Ag2Ga2SeS3 (C2, No. 5) by Boltzmann equation in r2SCAN -> fraction of the phonon thermal conductivity carried by interband tunneling at 300 K (r2SCAN BTE) 15.38 %, κ_L,max/κ_L,min at 300 K (r2SCAN, BTE) 1.21, smallest eigenvalue of the κ_L tensor at 300 K (r2SCAN-BTE) 0.70 W/(m K), mean relative phonon linewidth at 300 K (r2SCAN) 4.0 %, lattice thermal conductivity (κ_xx + κ_yy + κ_zz)/3 at 300 K in r2SCAN 0.764 W/(m K)
Ca2PBr (R-3m, No. 166) by Boltzmann equation in r2SCAN+rVV10 -> fraction of the phonon thermal conductivity carried by interband tunneling at 300 K (r2SCAN BTE) 3.14 %, κ_lat anisotropy (most conductive over least conductive direction) at T = 300 K in r2SCAN with a dispersion correction 1.62, lattice thermal conductivity along the least conductive direction at 300 K (dispersion-corrected r2SCAN) 1.96 W/(m K), mean relative phonon linewidth at 300 K (dispersion-corrected r2SCAN) 2.3 %, BTE-calculated mean phonon thermal conductivity κ_ph at 300 K using the r²SCAN functional 2.77 W/(m K)
Li2ZnSnTe4 (I-42m, No. 121) by Boltzmann equation in r2SCAN -> fraction of the phonon thermal conductivity carried by interband tunneling at 300 K (r2SCAN BTE) 0.94 %, κ_L,max/κ_L,min at 300 K (r2SCAN, BTE) 2.14, smallest eigenvalue of the κ_L tensor at 300 K (r2SCAN-BTE) 3.75 W/(m K), mean relative phonon linewidth at 300 K (BTE, r2SCAN) 1.26 %, lattice thermal conductivity (κ_xx + κ_yy + κ_zz)/3 at 300 K in r2SCAN 6.59 W/(m K)
BaNb2O6 (Pbam, No. 55) by Boltzmann equation in r2SCAN -> fraction of the phonon thermal conductivity carried by interband tunneling at 300 K (r2SCAN BTE) 15.28 %, κ_L,max/κ_L,min at 300 K (r2SCAN, BTE) 3.60, r2SCAN phonon thermal conductivity κ_ph in the direction of poorest heat conduction at 300 K 2.04 W/(m K), mean relative phonon linewidth at 300 K (BTE, r2SCAN) 3.69 %, BTE-calculated mean phonon thermal conductivity κ_ph at 300 K using the r²SCAN functional 3.91 W/(m K)
YPtSb (F-43m) by Boltzmann equation in r2SCAN -> fraction of the phonon thermal conductivity carried by interband tunneling at 300 K (r2SCAN BTE) 1.14 %, κ_L,max/κ_L,min at 300 K (r2SCAN, BTE) 1.00, smallest eigenvalue of the κ_L tensor at 300 K (r2SCAN-BTE) 4.18 W/(m K), mean relative phonon linewidth at 300 K (BTE, r2SCAN) 1.27 %, lattice thermal conductivity (κ_xx + κ_yy + κ_zz)/3 at 300 K in r2SCAN 4.2 W/(m K)
CaPbTe2 (P4/mmm) by Boltzmann equation in r2SCAN -> fraction of the phonon thermal conductivity carried by interband tunneling at 300 K (r2SCAN BTE) 4.44 %, lattice thermal conductivity anisotropy κ_max/κ_min at 300 K (r2SCAN) 1.09, r2SCAN phonon thermal conductivity κ_ph in the direction of poorest heat conduction at 300 K 2.22 W/(m K), mean relative phonon linewidth at 300 K (r2SCAN) 4.0 %, BTE-calculated mean phonon thermal conductivity κ_ph at 300 K using the r²SCAN functional 2.28 W/(m K)
PrZnSbO (P4/nmm, No. 129) by Boltzmann equation in r2SCAN -> fraction of the phonon thermal conductivity carried by interband tunneling at 300 K (r2SCAN BTE) 3.49 %, κ_L,max/κ_L,min at 300 K (r2SCAN, BTE) 2.37, smallest eigenvalue of the κ_L tensor at 300 K (r2SCAN-BTE) 1.87 W/(m K), mean relative phonon linewidth at 300 K (BTE, r2SCAN) 2.42 %, BTE-calculated mean phonon thermal conductivity κ_ph at 300 K using the r²SCAN functional 3.57 W/(m K), isotropically averaged lattice contribution to the thermal conductivity for a crystallite size of 20 nm at 300 K (DFT, r2SCAN) 1.91 W/(m K)
In2Ga4O9 (P-3c1) by Boltzmann equation in r2SCAN -> fraction of the phonon thermal conductivity carried by interband tunneling at 300 K (r2SCAN BTE) 10.04 %, κ_L,max/κ_L,min at 300 K (r2SCAN, BTE) 1.37, mean relative phonon linewidth at 300 K (BTE, r2SCAN) 2.33 %, BTE-calculated mean phonon thermal conductivity κ_ph at 300 K using the r²SCAN functional 7.13 W/(m K)